With PBE+D3(BJ), we obtain for WMoSe3Te (P3m1) (-4.5% uniaxial strain along [1-100]) an a-axis lattice constant of 3.231 Å, a unit cell dimension c of 13.07 Å, a density of 8.817 g/cm³, an average distance from each atom to its closest neighbor of 2.536 Å, a shortest bond length from W to its first coordination sphere of 2.508 Å and a longest W–neighbour distance in the first coordination sphere of 2.716 Å. With vdW-DF-C09, we obtain for LaBiAl2O6 (P-3m1) a calculated band-gap energy of 2.16 eV. Calculations on Pb8S3Se5 (C2/m) with r2SCAN yield a calculated band-gap energy of 0.66 eV. With PBE+U, we obtain for K2YV5O15 (Cmmm, #65) an a-axis lattice constant of 9.880 Å, a lattice parameter b of 14.69 Å and a unit cell dimension c of 3.777 Å. Calculations on Pd2Ge (P63/mmc, #194) with TPSS (remark: doubtful: it includes the strain energy of another functional's geometry) yield a ΔHf of -0.45 eV/atom. Calculations on Zr3TaC4 (Pm-3m) with LAK (remark: doubtful: it includes the strain energy of another functional's geometry) yield a ΔHf of -0.91 eV/atom. With PBE, we obtain for CdZnO2 (P-4m2) (on the lattice of MgZnO2) a calculated band-gap energy of 0.20 eV. With HSE06, we obtain for a sheet of ZrSSe (+3% biaxial strain in its plane) (remark: doubtful) an EA of 4.70 eV. Calculations on ordered Hf0.5Zr0.5O2 (I41/a, #88) with revPBE yield an atomic volume of 11.7 A^3/atom. Calculations on Y3Sc2GaN6 (Cm, #8) with SevenNet-0 (machine-learned potential) yield a bulk modulus B of 164 GPa. Calculations on ordered InP0.5As0.5 (P3m1, #156) (+1% biaxial strain in the (0001) plane) with PBEsol yield an atomic volume of 27.1 A^3/atom. With PBEsol, we obtain for YSc5N6 (Pmmm, #47) (-3% biaxial strain in the (001) plane, other dimensions held) a calculated band-gap energy of 0.00 eV.